crystal; case; method; remark; result
gas-phase reaction Mo(CO)5(OH2) → Mo(CO)4(OH2) + CO; -; CCSD(T)//PBE0-D3(BJ); -; bond dissociation enthalpy at 298 K 133.3 kJ mol⁻¹
organosilicate glass (SiCOH) with CH3/Si = 1/3 (Si30C10O55H30 model); one HF molecule, bottleneck of one cell, d(center–nearest atom) = 2.55 Å in the unperturbed host, guest–host d_min = 2.01 Å for H···O; rev-vdW-DF2 on r2SCAN+rVV10 geometries; "not checked against measurements; the glass is a bond-switching model; a lower path may be missing"; "overall permeation barrier along the optimal minimum-energy path (MEP) through the glass, referenced to the isolated gas species -0.12 eV; migration energy E_m (deepest site to the peak of the lowest-barrier path across the glass) 0.41 eV"
N dangling bond (backed by two Si) with S in place of the N near the interface of nitrided SiO2 on Si(001); in the amorphous SiO2, 2.0 Å away from interface 2; DFT-HSE06; "one site in one model; not checked against measurements"; passivation reaction energy (negative if exothermic) exchanging atoms with orthorhombic S8 and N2 molecules (Fermi level at mid-gap of Si) -0.76 eV
an O vacancy near the interface of amorphous SiO2 on amorphous InGaZnO4; 3.2 Å into the amorphous SiO2 from interface 1, at a site bonded to 2 Si; DFT-HSE06; "one site in one model; a metastable level; this method missed its lab check; includes rebonding"; "optical (vertical) transition level ε_opt(+1→0) with respect to the valence band maximum of amorphous InGaZnO4 2.96 eV; ionic relaxation energy in charge state 0 after a vertical transition from charge state +1 1.90 eV; optical (vertical) transition level ε_opt(0→+1) with respect to the valence band maximum of amorphous InGaZnO4 -0.01 eV; ionic relaxation energy in charge state +1 after a vertical transition from charge state 0 1.07 eV; mass-weighted atomic displacement on charge capture or emission, ΔQ (+1/0) 3.6 amu^½ Å"